At the harmonic transition-state theory on rev-vdW-DF2 level, the reaction CCHCHCHC(C)CC* → CCHCHCHCC* + C2* on Mo(321) (remark: this method missed its lab check on barriers) shows a log10 of the forward rate coefficient in s⁻¹ at 200 °C of 9.9, a log10 of the forward rate coefficient in s⁻¹ at 300 °C of 10.5, a log10 of the forward rate coefficient in s⁻¹ at 400 °C of 10.9 and a log10(k<sub>rev</sub>/s⁻¹) at 300 °C, per site at unit coverages of 3.0.
According to hybrid DFT (HSE06), Tc incorporated on the Ga sublattice in indium gallium zinc oxide (InGaZnO<sub>4</sub>) (space group P2/m) (Ga and Zn ordered in rows, charge +2, spin 1, about Cs symmetry, nucleus: In with 6 O at 2.15 to 2.31 Å, 3.67 Å from the atom with the most spin) has an e²Qq/h of ¹¹⁵In of 220 MHz, a quadrupole asymmetry parameter of 0.49, a Voronoi spin population of the atom of 0.004 electrons, a spin-up minus spin-down s occupation in the atom's PAW sphere of 0.001 electrons, a local p-channel spin population (PAW-sphere projection) of 0.002 electrons and a d-projected spin magnetization within the atom's PAW sphere of 0.001 electrons.
At the detailed balance with unit sticking on RPBE//rev-vdW-DF2 level, adsorbed N<sub>2</sub> on Rh(211) (remark: the same calculation in rev-vdW-DF2 missed its lab check on binding energies) shows a desorption rate constant at 200 °C, log10(k/s⁻¹) of 10.6, a desorption rate constant at 300 °C, log10(k/s⁻¹) of 11.3 and a desorption rate constant at 400 °C, log10(k/s⁻¹) of 11.8.
According to optB88-vdW//rev-vdW-DF2, CCC adsorbed on Ru(10-11) (remark: the same calculation in rev-vdW-DF2 missed its lab check) has a formation energy with CH<sub>4</sub>(g) and H<sub>2</sub>(g) as reference states of 3.96 eV.
According to r²SCAN+rVV10, the tetragonal (P42/nmc) phase of Hf<sub>0.5</sub>Zr<sub>0.5</sub>O<sub>2</sub> doped with Al on 6.25% of cation sites, with 1.56% of the O sites vacant for charge compensation (clamped to the polar phase's (111) plane at +2% biaxial strain, in its own lowest orientation, one quasi-random Hf15Zr15Al2O63 cell) (remark: the tetragonal cell is distorted, and is tetragonal only on average) has a volume per cation of 33.55 Å3 and an average biaxial film stress σ<sub>f</sub> (compressive negative) of 1.7 GPa.
At the r²SCAN on r²SCAN+rVV10 geometries level, intact adsorbed BuSH on pristine (001) facet of C54-type TiSi<sub>2</sub> (coverage 0.64 per nm²) (remark: the thin slab distorts; the surface is metastable, as it has a lower form) shows a work function with the adsorbate present of 3.17 eV.
At the DFT (r2SCAN) level, an O atom (bonded to 3 In; 2.67 Å from the defect) at an O vacancy (charge +2; the missing O was bonded to 4 In; nearest metals In at 2.3 Å, In at 2.5 Å, In at 2.5 Å, In at 2.6 Å and In at 3.1 Å) in amorphous In2O3 (remark: not checked against measurements; a learned potential made the glass; without the cell's charged background, about 0.2 eV higher per unit of positive charge; with the core hole its sign may differ) shows an initial-state oxygen 1s core-electron binding energy minus its mean value in the film without defects of 0.04 eV and an O 1s binding energy shift in the initial-state approximation, relative to the same atom without the defect of 0.32 eV.
According to r²SCAN ΔSCF on r²SCAN+rVV10 geometries, a C atom (in C3H5O2; bonded to 2 O and C) of reacted EtCOOH (split into C3H5O2 (on Si) and H (on O)) on dried non-crystalline SiO<sub>2</sub> with strained, surface-exposed Si and free OH at an areal density of 1.4 nm⁻² (coverage 0.69 per nm²) (remark: not checked against measurements; one small patch, and a learned potential made the glass; the surface is metastable, as it has a lower form; other products may be lower) has an initial-state part of the C 1s shift (relative to C bonded to 2 O and C in gaseous EtCOOH) of 0.97 eV.